{"formula": "amorphous InGaZnO4 surface carrying 6.9 × 10¹⁴ OH/cm²", "case": "band of the Ga-O stretch of O bonded to Ga, Hf, In and Zn (mixed with the Zn-O stretch of O bonded to Ga, Hf, In and Zn; one mode per cell) at the reacting site after the step O-HfCl3* + H2O → O-HfCl2(OH)* + HCl (earlier: HfCl4 binds at O-H and loses Cl as HCl), in-plane cell area of 1.2 nm²", "xc": "r²SCAN+rVV10", "remark": "one small patch, and a learned potential made the glass; other bonds also changed, which the equation doesn't show; the product may have lower forms", "average length of the stretching bonds [Å]": 1.947, "Cartesian harmonic force constant k coupling the two atoms along their bond [eV/Å²]": 6.4, "participation of the named motion in the band [%]": 47}
{"formula": "clean Rh(111) surface", "case": "band of the antisymmetric Rh-N stretch of N bonded to two C and two Rh (mixed with the skeletal bend at N bonded to two C and two Rh; one mode per cell) at the reacting site after the step SiMe3(NMe2) → SiMe3* + NMe2*, in-plane cell area of 1.0 nm²", "xc": "r²SCAN+rVV10", "remark": "the product may have lower forms", "average length of the stretching bonds [Å]": 2.088, "Cartesian harmonic force constant k coupling the two atoms along their bond [eV/Å²]": 5.7, "participation of the named motion in the band [%]": 39}
{"formula": "β-Si3N4(0001) covered with NH2 (6.0 nm⁻²) and NH (6.0 nm⁻²)", "case": "band of the Si-N stretch of NH2 bonded to Si (2 modes per cell) at the reacting site before the step N-H* + SiMe3Cl → N-SiMe2Cl* + CH4, in-plane cell area of 1.5 nm²", "xc": "r²SCAN+rVV10", "average length of the stretching bonds [Å]": 1.728, "Cartesian harmonic force constant k coupling the two atoms along their bond [eV/Å²]": 20.2}
{"formula": "otherwise H-covered Si(001)-2×1", "case": "band of the Ge-H stretch of GeH bonded to three Si (one mode per cell) at the reacting site before the step Br* + H* → HBr(g) (at neighbouring atoms of two dimers in one row (Ge-Br and Ge-H)), 2.4 nm² cell", "xc": "r²SCAN+rVV10", "average length of the stretching bonds [Å]": 1.535, "Cartesian harmonic force constant k coupling the two atoms along their bond [eV/Å²]": 15.4}
{"formula": "bare monoclinic ZrO2(-111)", "case": "band of the Hf-O stretch of O bonded to Hf and two Zr (mixed with the skeletal bend at Zr bonded to seven O; one mode per cell) at the reacting site before the step HfCl3* → HfCl2* + Cl* (earlier: HfCl4 dissociates at its bond to Cl), 1.3 nm² cell", "xc": "rev-vdW-DF2", "average length of the stretching bonds [Å]": 1.980}
{"formula": "hydroxylated α-Al2O3(1-102) (4.1 terminal OH/nm², 4.1 bridging OH/nm²)", "case": "band of the O-H stretch of hydrogen-bonded OH bonded to three Al (the 3rd highest in wavenumber of 3 such; one mode per cell) at the reacting site after the step O-H* + SiMe3(NMe2) → O-SiMe3* + HNMe2, in-plane cell area of 1.2 nm²", "xc": "rev-vdW-DF2", "remark": "the product may have lower forms", "average length of the stretching bonds [Å]": 1.032}
{"formula": "clean Ru(0001) surface", "case": "band of the symmetric Ru-N stretch of N bonded to C and three Ru (mixed with the motion of the slab's own bonds; one mode per cell) at the reacting site after the step NMe2* → NMe* + CH3* (earlier: NMe2 is adsorbed alone), in-plane cell area of 1.0 nm²", "xc": "rev-vdW-DF2", "remark": "the product may have lower forms", "average length of the stretching bonds [Å]": 2.018}
{"formula": "hydroxylated monoclinic HfO2(001), with 7.6 bridging OH per nm²", "case": "band of the Mo-O stretch of O bonded to Hf and Mo (one mode per cell) at the reacting site after the step O-H* + MoO2Cl2 → O-MoO2Cl* + HCl, 1.1 nm² cell", "xc": "rev-vdW-DF2", "remark": "the product may have lower forms", "average length of the stretching bonds [Å]": 1.761}